First-principles data

We ran r²SCAN on r²SCAN+rVV10 geometries on a surface O atom (bonded to H and Al, and to Al of the adsorbate; 0.2 Å above the adsorbate-free surface's top heavy atom) beside the adsorbed product of the step O-AlMeCl* + O3 → O-AlCl(CH2-OOOH)* (earlier: AlMe2Cl monomer binds at O-H and loses Me as CH4) on hydroxylated α-Al2O3(0001), with 15.3 bridging OH per nm² (coverage 0.73 per nm²) (remark: the product may have lower forms) and found that its Bader atomic charge q(O) in the electronic ground state is -1.54 e and its Bader charge on O in the core-hole state, including the charge of the hole is -0.95 e.

We ran r²SCAN on r²SCAN+rVV10 geometries on a surface O atom (bonded to 3 Hf, and to Si of the adsorbate; 0.9 Å below the adsorbate-free surface's top heavy atom) beside intact adsorbed SiBr4 on hydroxylated monoclinic HfO2(-111), with 2.3 terminal OH and 2.3 bridging OH per nm² (coverage 0.76 per nm²) (remark: partly dissociated, with a bond stretched by over 18%; at best metastable, as a reacted form is lower) and found that its Bader atomic charge q(O) in the electronic ground state is -1.49 e and its Bader charge on O in the core-hole state, including the charge of the hole is -0.90 e.

We ran r²SCAN on r²SCAN+rVV10 geometries on a surface O atom (bonded to 4 La; 3.4 Å below the adsorbate-free surface's top heavy atom) beside reacted ClF3 (split into ClF2 (on La) and F (on La)) on hydroxyl-covered hexagonal La2O3(0001) bearing 10.0 OH groups per square nanometer (surface coverage 0.83 nm⁻²) (remark: one of several forms of this termination; the surface is metastable, as it has a lower form; other products may be lower; a little less sure, as it converged slowly) and found that its Bader charge on O in the core-hole state, including the charge of the hole is -0.85 e.